Formula; Space group; System; Theory; Remark; Total magnetic moment per atom [Bohr magnetons per atom]; experimental value
TaIrCo4; F-43m; -; r2SCAN+rVV10; -; 1.24; -
PdCo8; I4/mmm, No. 139; +1% (001) biaxial strain; PBEsol+SOC; -; 1.52; -
Fe4CoNiB4; C2/m; -; DFT-PBEsol; -; 0.73; -
Heusler MnPd2In; -; +0.75% (001) biaxial strain; DFT-PBEsol; -; 1.04; -
Mn3VSe8; P-3m1, No. 164; -; vdW-DF-cx; -; 0.82; -
K2MnCl4Br2; I4/mmm, No. 139; +2.4% (001) biaxial strain; r2SCAN+rVV10; -; 0.33; -
CdMnTe2; Pmm2, No. 25; -; PBEsol+SOC; not the ground state; 1.25; -
ErZnAsO; R-3m, No. 166; -; DFT-PBEsol; -; 0.70; -
Na2MnSnI6; R3; -; PBEsol+SOC; -; 0.50; -
FeCuC5N6O; I4mm; +2.4% biaxial strain in the (001) plane; DFT-PBEsol; -; 0.07; -
SnGeMo2O8; Imm2; -; PBEsol+SOC; not the ground state; 0.31; -
TaRhCo4; F-43m; -; DFT-r2SCAN; -; 1.20; -
Sr2MnPbTe4; P2/m, No. 10; same cell size and shape as Sr2CaPbTe4; DFT-r2SCAN; -; 0.62; -
Mn2AlB2 MAB phase; -; +2% strain along [100], no Poisson relaxation; DFT-r2SCAN; -; 0.19; -
LiInMn2Sn2; Imma; -; HSE12s; -; 1.47; -
BaMnWO6; P312; +2% uniaxial strain along [11-20]; WC; -; 0.33; -
Na2NiO2; R-3m; -; DFT-r2SCAN; -; 0.31; -
Eu2Cu2In; Immm, No. 71; -; HSE12s; -; 2.89; -
MoCo3; I4/mmm; -; DFT-r2SCAN; -; 0.57; -
GdLuCo2Si2; Imma, No. 74; -; PBEsol+SOC; -; 1.22; -
MoTe3S8; R-3m, No. 166; -; DFT-HSE06; -; 0.17; -
MgCu2WO6; R3, No. 146; -; AM05; -; 0.00; -
CoNi2Cu; P4/mmm, No. 123; -; SCAN; -; 0.77; -
Co2FeAl; Fm-3m; +1.5% uniaxial strain along [111]; optB88-vdW; -; 1.24; unstrained Co2FeAl (Heusler, Fm-3m): saturation moment per atom 1.24 μB
V2Co3; I4/mmm, No. 139; -; WC; -; 0.37; -
Fe2PtPd; P4/mmm, No. 123; (001) biaxial strain, ε_∥ = +2.4%, ε_⊥ = 0; BLYP+SOC; -; 1.66; -
NiGaO3; P6_3/mmc, No. 194; -0.5% (11-20) biaxial strain; DFT-HSE06; -; 0.20; -
CoPt2Ni; P4/mmm, No. 123; -; DFT-PBEsol; -; 0.86; -
FeB; Cmcm, No. 63; [100]–[001] shear strain: +6.75%; HSE12s; -; 1.52; unstrained FeB (Pnma): saturation moment per atom 0.56 μB (extrapolated to 0 K)
EuFeGe3; I4mm, No. 107; -; DFT-HSE06; -; 1.81; -
Ba2LaRuO6; R-3, No. 148; -; vdW-DF-cx+U; not the ground state; 0.30; -
VSe2; P4_2/mnm, No. 136; -; DFT-PBEsol; -; 0.08; -